r²SCAN+rVV10 predicts that cerussite (lead carbonate) (species: CO2) has an energy to give off CO2 of 1.18 eV per molecule and a mass that the first step gives off as CO2 of 8.2 %.